Relaxed structures from a DFT study of Zr(NMe2)4 adsorbed on bare α-quartz SiO2(0001), closed by siloxane bridges

They can include metastable forms and reference structures, such as a clean host or a free molecule. Learned potentials proposed many of the starting structures, and made any amorphous part.

A slab (C8H38N4O77Si35Zr), relaxed in r2SCAN+rVV10 with the first 56 atoms held:
163
Lattice="12.8783 0 0 -6.4392 11.153 0 0 0 32" pbc="T T F"
O 4.898 0.035 5
H 0.004 0.703 5.009
O 0.299 1.628 5
H 8.283 2.296 5.009
O 8.578 3.221 5
H 3.683 3.89 5.009
O 3.978 4.815 5
H -0.916 5.483 5.009
O -0.621 6.408 5
H 7.363 7.076 5.009
O 7.658 8.001 5
H 2.764 8.669 5.009
O 3.058 9.595 5
H -1.836 10.263 5.009
H 6.634 0.006 5.192
H 2.035 1.599 5.192
H 10.314 3.192 5.192
H 5.714 4.786 5.192
H 1.115 6.379 5.192
H -3.485 7.972 5.192
H 4.794 9.565 5.192
O 7.541 0.274 5.441
O 2.942 1.867 5.441
O -1.658 3.46 5.441
O 6.621 5.053 5.441
O 2.022 6.647 5.441
O -2.578 8.24 5.441
O 5.701 9.833 5.441
Si 4.106 0.968 6.098
Si -0.493 2.562 6.098
Si 7.786 4.155 6.098
Si 3.187 5.748 6.098
Si -1.413 7.341 6.098
Si 6.866 8.935 6.098
Si 2.267 10.528 6.098
O 9.677 0.513 6.697
O 5.077 2.107 6.697
O 0.478 3.7 6.697
O 8.757 5.293 6.697
O 4.157 6.887 6.697
O -0.442 8.48 6.697
O -5.042 10.073 6.697
O -0.869 1.538 7.291
O 7.41 3.131 7.291
O 2.81 4.724 7.291
O -1.789 6.317 7.291
O 6.49 7.911 7.291
O 1.891 9.504 7.291
O -2.709 11.097 7.291
Si 10.744 0.739 7.89
Si 6.144 2.333 7.89
Si 1.545 3.926 7.89
Si -3.054 5.519 7.89
Si 5.224 7.113 7.89
Si 0.625 8.706 7.89
Si -3.974 10.299 7.89
O 6.541 0.882 8.464
O 1.949 2.474 8.456
O 10.224 4.067 8.459
O 5.633 5.662 8.452
O 1.024 7.252 8.453
O -3.576 8.846 8.456
O 4.702 10.438 8.456
O 10.154 1.574 9.134
O 5.553 3.17 9.132
O 0.958 4.76 9.135
O -3.646 6.354 9.133
O 4.628 7.944 9.133
O 0.039 9.543 9.136
O -4.57 11.133 9.131
Si 1.863 1.48 9.716
Si 10.141 3.074 9.72
Si 5.545 4.671 9.713
Si 0.944 6.262 9.716
Si -3.658 7.854 9.717
Si 4.618 9.445 9.716
Si 0.023 11.042 9.727
O 7.707 0.247 10.697
O 0.549 1.598 10.663
O 3.106 1.822 10.689
O 8.83 3.178 10.672
O -1.494 3.428 10.691
O 4.229 4.787 10.655
O 6.787 5.022 10.688
O -0.37 6.363 10.663
O 2.184 6.626 10.687
O 7.909 7.958 10.669
O -2.415 8.211 10.685
O 3.308 9.552 10.669
O 5.864 9.794 10.684
O -1.283 11.144 10.684
Si 7.832 0.321 12.312
Si 0.513 1.436 12.287
Si 3.238 1.903 12.305
Si 8.789 3.028 12.297
Si -1.365 3.502 12.306
Si 4.185 4.621 12.278
Si 6.911 5.101 12.303
Si -0.413 6.207 12.287
Si 2.309 6.694 12.303
Si 7.869 7.808 12.295
Si -2.286 8.281 12.301
Si 3.27 9.4 12.294
Si 5.994 9.877 12.297
Si -1.327 10.984 12.311
O 8.862 1.478 12.719
O 4.273 3.066 12.677
O -0.33 4.657 12.706
O 7.941 6.257 12.711
O 3.341 7.849 12.712
O -1.243 9.427 12.7
O -5.848 11.033 12.684
O 2.837 5.273 12.842
O -1.769 6.853 12.836
O 3.758 0.485 12.858
O -0.834 2.086 12.857
O 1.784 2.188 12.935
O 7.442 3.687 12.856
O 10.061 3.783 12.939
O 5.454 5.377 12.928
O 0.854 6.97 12.933
O 6.523 8.464 12.857
O -3.738 8.567 12.934
O 1.926 10.057 12.858
O 4.543 10.159 12.931
O 6.38 0.595 12.95
H 5.721 3.111 14.82
H 0.352 9.423 14.939
H -4.229 10.997 14.912
H 3.235 3.774 15.04
H -1.643 8.023 15.109
H 0.651 0.456 15.479
H -5.43 9.868 15.537
C -4.997 10.871 15.69
C 5.593 2.728 15.841
C 0.06 9.876 15.897
H 0.472 10.89 15.918
H 6.336 1.932 15.976
C 3.26 3.274 16.019
C -1.916 8.551 16.034
N 4.256 2.228 16.079
H -3.007 8.564 16.103
N -1.377 9.894 16.068
H 2.263 2.865 16.202
H 5.853 3.539 16.539
H 0.558 9.3 16.694
H 3.449 4.058 16.77
Zr 3.997 0.337 16.865
H -1.533 7.932 16.863
N -4.433 11.035 17.011
H 0.214 0.429 17.988
H 7.03 9.854 18.043
C -5.398 10.858 18.066
N 4.704 0.518 18.786
H 4.518 2.601 18.934
H -1.371 9.608 18.958
H -4.921 10.994 19.037
C 4.863 1.75 19.526
C -1.26 10.528 19.539
H 5.916 1.93 19.795
H -0.197 10.629 19.805
H 4.29 1.736 20.465
H -1.819 10.401 20.478

A slab (C8H38N4O77Si35Zr), relaxed in r2SCAN+rVV10 with the first 56 atoms held:
163
Lattice="12.8783 0 0 -6.4392 11.153 0 0 0 32" pbc="T T F"
O 4.898 0.035 5
H 0.004 0.703 5.009
O 0.299 1.628 5
H 8.283 2.296 5.009
O 8.578 3.221 5
H 3.683 3.89 5.009
O 3.978 4.815 5
H -0.916 5.483 5.009
O -0.621 6.408 5
H 7.363 7.076 5.009
O 7.658 8.001 5
H 2.764 8.669 5.009
O 3.058 9.595 5
H -1.836 10.263 5.009
H 6.634 0.006 5.192
H 2.035 1.599 5.192
H 10.314 3.192 5.192
H 5.714 4.786 5.192
H 1.115 6.379 5.192
H -3.485 7.972 5.192
H 4.794 9.565 5.192
O 7.541 0.274 5.441
O 2.942 1.867 5.441
O -1.658 3.46 5.441
O 6.621 5.053 5.441
O 2.022 6.647 5.441
O -2.578 8.24 5.441
O 5.701 9.833 5.441
Si 4.106 0.968 6.098
Si -0.493 2.562 6.098
Si 7.786 4.155 6.098
Si 3.187 5.748 6.098
Si -1.413 7.341 6.098
Si 6.866 8.935 6.098
Si 2.267 10.528 6.098
O 9.677 0.513 6.697
O 5.077 2.107 6.697
O 0.478 3.7 6.697
O 8.757 5.293 6.697
O 4.157 6.887 6.697
O -0.442 8.48 6.697
O -5.042 10.073 6.697
O -0.869 1.538 7.291
O 7.41 3.131 7.291
O 2.81 4.724 7.291
O -1.789 6.317 7.291
O 6.49 7.911 7.291
O 1.891 9.504 7.291
O -2.709 11.097 7.291
Si 10.744 0.739 7.89
Si 6.144 2.333 7.89
Si 1.545 3.926 7.89
Si -3.054 5.519 7.89
Si 5.224 7.113 7.89
Si 0.625 8.706 7.89
Si -3.974 10.299 7.89
O 6.542 0.88 8.457
O 1.942 2.475 8.465
O 10.228 4.067 8.457
O 5.623 5.661 8.459
O 1.033 7.255 8.453
O -3.574 8.845 8.453
O 4.703 10.439 8.456
O 10.149 1.573 9.132
O 5.554 3.168 9.134
O 0.954 4.763 9.132
O -3.641 6.353 9.135
O 4.633 7.948 9.133
O 0.031 9.539 9.133
O -4.56 11.136 9.136
Si 1.863 1.482 9.727
Si 10.142 3.074 9.717
Si 5.542 4.668 9.72
Si 0.945 6.264 9.714
Si -3.655 7.855 9.716
Si 4.621 9.448 9.718
Si 0.019 11.039 9.717
O 7.705 0.236 10.685
O 0.557 1.584 10.684
O 3.107 1.84 10.697
O 8.829 3.19 10.665
O -1.493 3.416 10.69
O 4.231 4.771 10.672
O 6.785 5.021 10.691
O -0.37 6.378 10.658
O 2.187 6.615 10.689
O 7.91 7.957 10.663
O -2.415 8.218 10.688
O 3.309 9.552 10.67
O 5.864 9.805 10.686
O -1.29 11.145 10.67
Si 7.834 0.318 12.298
Si 0.513 1.424 12.311
Si 3.233 1.913 12.312
Si 8.792 3.03 12.289
Si -1.361 3.497 12.306
Si 4.19 4.621 12.297
Si 6.915 5.095 12.306
Si -0.413 6.213 12.28
Si 2.312 6.694 12.304
Si 7.866 7.801 12.286
Si -2.29 8.286 12.303
Si 3.269 9.402 12.295
Si 5.993 9.874 12.301
Si -1.329 10.993 12.295
O 8.87 1.474 12.688
O 4.262 3.071 12.719
O -0.325 4.659 12.68
O 7.949 6.251 12.705
O 3.342 7.851 12.711
O -1.258 9.441 12.712
O -5.843 11.021 12.703
O -1.762 6.865 12.844
O 6.511 8.447 12.836
O 3.766 0.497 12.859
O 6.382 0.599 12.933
O -0.841 2.078 12.859
O 7.445 3.68 12.857
O 10.064 3.782 12.936
O 2.844 5.28 12.857
O 5.462 5.376 12.939
O 0.855 6.97 12.93
O -3.745 8.564 12.933
O 1.924 10.058 12.858
O 4.541 10.16 12.934
O 1.781 2.187 12.951
H 1.156 4.682 14.834
H 10.502 1.475 14.93
H -4.271 11.008 14.932
H -1.318 5.353 15.063
H 6.59 9.618 15.096
H 9.27 0.37 15.539
H 8.956 2.119 15.502
C 9.728 1.359 15.705
C 1.891 0.281 15.906
C 1.034 4.3 15.856
H 2.314 1.29 15.953
H 1.776 3.503 15.988
C -1.295 4.854 16.042
C 6.34 10.125 16.039
N 0.456 0.307 16.096
N -0.302 3.804 16.104
H 5.251 10.15 16.127
H -2.294 4.45 16.227
H 1.3 5.112 16.551
H -4.045 10.83 16.679
H -1.103 5.638 16.792
H 6.731 9.482 16.846
Zr -0.587 1.915 16.894
N 10.293 1.49 17.03
H 8.851 0.324 18.041
H 8.513 2.06 18.014
C 9.323 1.317 18.081
N 0.108 2.069 18.821
H 0.524 0.017 18.986
H -0.139 4.146 18.982
H 9.803 1.426 19.054
C 0.603 0.935 19.573
C 0.226 3.301 19.571
H 1.66 1.063 19.855
H 1.27 3.511 19.85
H 0.037 0.788 20.505
H -0.356 3.265 20.504

A slab (C8H38N4O77Si35Zr), relaxed in r2SCAN+rVV10 with the first 56 atoms held:
163
Lattice="12.8783 0 0 -6.4392 11.153 0 0 0 32" pbc="T T F"
O 4.898 0.035 5
H 0.004 0.703 5.009
O 0.299 1.628 5
H 8.283 2.296 5.009
O 8.578 3.221 5
H 3.683 3.89 5.009
O 3.978 4.815 5
H -0.916 5.483 5.009
O -0.621 6.408 5
H 7.363 7.076 5.009
O 7.658 8.001 5
H 2.764 8.669 5.009
O 3.058 9.595 5
H -1.836 10.263 5.009
H 6.634 0.006 5.192
H 2.035 1.599 5.192
H 10.314 3.192 5.192
H 5.714 4.786 5.192
H 1.115 6.379 5.192
H -3.485 7.972 5.192
H 4.794 9.565 5.192
O 7.541 0.274 5.441
O 2.942 1.867 5.441
O -1.658 3.46 5.441
O 6.621 5.053 5.441
O 2.022 6.647 5.441
O -2.578 8.24 5.441
O 5.701 9.833 5.441
Si 4.106 0.968 6.098
Si -0.493 2.562 6.098
Si 7.786 4.155 6.098
Si 3.187 5.748 6.098
Si -1.413 7.341 6.098
Si 6.866 8.935 6.098
Si 2.267 10.528 6.098
O 9.677 0.513 6.697
O 5.077 2.107 6.697
O 0.478 3.7 6.697
O 8.757 5.293 6.697
O 4.157 6.887 6.697
O -0.442 8.48 6.697
O -5.042 10.073 6.697
O -0.869 1.538 7.291
O 7.41 3.131 7.291
O 2.81 4.724 7.291
O -1.789 6.317 7.291
O 6.49 7.911 7.291
O 1.891 9.504 7.291
O -2.709 11.097 7.291
Si 10.744 0.739 7.89
Si 6.144 2.333 7.89
Si 1.545 3.926 7.89
Si -3.054 5.519 7.89
Si 5.224 7.113 7.89
Si 0.625 8.706 7.89
Si -3.974 10.299 7.89
O 6.541 0.879 8.457
O 1.948 2.475 8.459
O 10.227 4.065 8.453
O 5.624 5.662 8.46
O 1.021 7.252 8.455
O -3.581 8.845 8.459
O 4.71 10.44 8.452
O 10.156 1.572 9.135
O 5.561 3.171 9.137
O 0.946 4.758 9.131
O -3.644 6.352 9.134
O 4.63 7.948 9.132
O 0.036 9.541 9.135
O -4.565 11.135 9.133
Si 1.862 1.482 9.719
Si 10.143 3.075 9.715
Si 5.546 4.671 9.724
Si 0.935 6.258 9.714
Si -3.66 7.852 9.72
Si 4.622 9.449 9.714
Si 0.02 11.042 9.719
O 7.702 0.246 10.69
O 0.548 1.59 10.667
O 3.104 1.834 10.693
O 8.827 3.18 10.659
O -1.494 3.431 10.687
O 4.229 4.77 10.669
O 6.782 5.036 10.699
O -0.375 6.364 10.667
O 2.182 6.608 10.681
O 7.91 7.951 10.675
O -2.41 8.21 10.682
O 3.308 9.566 10.659
O 5.866 9.798 10.687
O -1.291 11.148 10.671
Si 7.831 0.321 12.305
Si 0.503 1.435 12.291
Si 3.229 1.911 12.308
Si 8.782 3.027 12.283
Si -1.372 3.507 12.302
Si 4.185 4.62 12.294
Si 6.91 5.102 12.318
Si -0.415 6.215 12.293
Si 2.31 6.69 12.294
Si 7.868 7.801 12.303
Si -2.285 8.288 12.296
Si 3.266 9.404 12.283
Si 5.991 9.874 12.301
Si -1.332 10.995 12.296
O 8.864 1.477 12.704
O 4.259 3.069 12.71
O -0.341 4.664 12.711
O 7.949 6.252 12.72
O 3.345 7.848 12.68
O -1.253 9.443 12.706
O -5.859 11.035 12.702
O 7.428 3.671 12.837
O 3.76 0.496 12.861
O 6.378 0.601 12.938
O -0.843 2.091 12.854
O 1.774 2.189 12.937
O 10.05 3.789 12.926
O 2.837 5.276 12.853
O 5.451 5.384 12.937
O -1.761 6.873 12.854
O 0.858 6.973 12.93
O 6.516 8.457 12.854
O -3.739 8.576 12.92
O 1.921 10.056 12.853
O 4.537 10.155 12.931
H 5.065 7.257 14.81
H 5.948 3.204 14.957
H -4.731 9.856 14.967
H 8.407 3.438 15.238
H 3.443 6.794 15.335
H -2.905 8.157 15.323
H 3.96 8.492 15.423
C 4.295 7.452 15.572
H 4.882 4.318 15.832
H 6.597 9.607 15.792
C 5.831 3.777 15.888
C -5.198 9.489 15.891
N 6.931 4.697 16.097
C 8.196 3.999 16.16
N 8.02 8.107 16.156
H 9.026 4.698 16.305
C -3.428 7.919 16.26
H -3.185 6.88 16.511
H 5.751 3.044 16.708
H -4.863 10.153 16.704
Zr 6.757 6.621 16.865
N 4.804 7.228 16.904
H 8.223 3.274 16.989
H -2.99 8.554 17.047
H 2.945 6.818 17.818
C 3.823 7.472 17.931
H 3.456 8.509 17.904
N 7.317 6.4 18.827
H 6.677 4.404 18.946
H 4.256 7.291 18.916
H -4.789 8.339 19.04
C 7.151 5.167 19.568
C 7.963 7.422 19.621
H 8.116 4.767 19.915
H -3.92 7.101 19.968
H 6.522 5.313 20.459
H 7.375 7.67 20.517

A slab (C8H38N4O77Si35Zr), relaxed in r2SCAN+rVV10 with the first 56 atoms held:
163
Lattice="12.8783 0 0 -6.4392 11.153 0 0 0 32" pbc="T T F"
O 4.898 0.035 5
H 0.004 0.703 5.009
O 0.299 1.628 5
H 8.283 2.296 5.009
O 8.578 3.221 5
H 3.683 3.89 5.009
O 3.978 4.815 5
H -0.916 5.483 5.009
O -0.621 6.408 5
H 7.363 7.076 5.009
O 7.658 8.001 5
H 2.764 8.669 5.009
O 3.058 9.595 5
H -1.836 10.263 5.009
H 6.634 0.006 5.192
H 2.035 1.599 5.192
H 10.314 3.192 5.192
H 5.714 4.786 5.192
H 1.115 6.379 5.192
H -3.485 7.972 5.192
H 4.794 9.565 5.192
O 7.541 0.274 5.441
O 2.942 1.867 5.441
O -1.658 3.46 5.441
O 6.621 5.053 5.441
O 2.022 6.647 5.441
O -2.578 8.24 5.441
O 5.701 9.833 5.441
Si 4.106 0.968 6.098
Si -0.493 2.562 6.098
Si 7.786 4.155 6.098
Si 3.187 5.748 6.098
Si -1.413 7.341 6.098
Si 6.866 8.935 6.098
Si 2.267 10.528 6.098
O 9.677 0.513 6.697
O 5.077 2.107 6.697
O 0.478 3.7 6.697
O 8.757 5.293 6.697
O 4.157 6.887 6.697
O -0.442 8.48 6.697
O -5.042 10.073 6.697
O -0.869 1.538 7.291
O 7.41 3.131 7.291
O 2.81 4.724 7.291
O -1.789 6.317 7.291
O 6.49 7.911 7.291
O 1.891 9.504 7.291
O -2.709 11.097 7.291
Si 10.744 0.739 7.89
Si 6.144 2.333 7.89
Si 1.545 3.926 7.89
Si -3.054 5.519 7.89
Si 5.224 7.113 7.89
Si 0.625 8.706 7.89
Si -3.974 10.299 7.89
O 6.541 0.88 8.457
O 1.94 2.471 8.451
O 10.218 4.065 8.457
O 5.623 5.661 8.459
O 1.03 7.253 8.451
O -3.575 8.847 8.458
O 4.707 10.44 8.457
O 10.147 1.571 9.132
O 5.551 3.167 9.133
O 0.958 4.76 9.135
O -3.639 6.357 9.136
O 4.634 7.947 9.134
O 0.042 9.54 9.137
O -4.566 11.133 9.134
Si 1.86 1.481 9.714
Si 10.135 3.071 9.717
Si 5.538 4.667 9.719
Si 0.945 6.263 9.714
Si -3.656 7.857 9.723
Si 4.621 9.447 9.717
Si 0.024 11.041 9.72
O 7.704 0.256 10.69
O 0.549 1.584 10.667
O 3.106 1.845 10.678
O 8.827 3.177 10.673
O -1.496 3.421 10.683
O 4.225 4.773 10.669
O 6.781 5.017 10.691
O -0.371 6.374 10.656
O 2.186 6.617 10.689
O 7.907 7.961 10.67
O -2.421 8.223 10.698
O 3.307 9.552 10.664
O 5.863 9.801 10.691
O -1.286 11.137 10.672
Si 7.826 0.323 12.305
Si 0.507 1.432 12.292
Si 3.232 1.909 12.293
Si 8.788 3.028 12.299
Si -1.365 3.503 12.296
Si 4.182 4.618 12.293
Si 6.907 5.096 12.305
Si -0.416 6.212 12.28
Si 2.307 6.691 12.305
Si 7.863 7.808 12.295
Si -2.293 8.28 12.316
Si 3.263 9.399 12.289
Si 5.987 9.877 12.306
Si -1.334 10.982 12.297
O 8.858 1.477 12.718
O 4.262 3.064 12.705
O -0.324 4.657 12.682
O 7.936 6.256 12.704
O 3.337 7.849 12.71
O -1.252 9.431 12.716
O -5.86 11.034 12.709
O 3.748 0.484 12.829
O -1.773 6.849 12.831
O 1.913 10.054 12.842
O 6.372 0.593 12.94
O -0.839 2.088 12.854
O 1.78 2.188 12.93
O 7.442 3.685 12.862
O 10.062 3.787 12.933
O 2.836 5.275 12.856
O 5.453 5.375 12.936
O 0.85 6.973 12.93
O 6.516 8.462 12.859
O -3.747 8.563 12.944
O 4.531 10.158 12.934
H -3.457 6.214 14.9
H -4.131 11.107 14.882
H 0.249 9.323 14.977
H -1.112 5.566 15.065
H 4.415 1.396 15.153
H 1.773 8.644 15.546
H 1.504 10.4 15.602
C 1.021 9.422 15.757
C -3.35 6.692 15.884
H -4.081 7.505 15.936
C -3.897 10.759 15.896
C -1.043 6.106 16.021
H -4.332 9.757 15.997
C 4.554 0.898 16.123
H -0.023 6.485 16.122
N -2.006 7.183 16.096
N -2.473 10.729 16.151
H 5.629 0.845 16.313
H 2.017 0.263 16.607
H 9.243 5.944 16.642
H -1.204 5.355 16.812
H 4.108 1.556 16.886
Zr -1.576 9.036 16.928
N 0.448 9.295 17.079
H 2.198 8.631 18.058
C 1.424 9.411 18.132
H 1.943 10.381 18.101
N -2.305 8.915 18.846
H -1.991 6.842 18.974
H -2.796 10.945 19.037
H 0.94 9.317 19.105
C -2.389 7.666 19.573
C -2.85 10.017 19.61
H -3.429 7.417 19.835
H -3.904 9.845 19.876
H -1.819 7.704 20.513
H -2.301 10.168 20.551
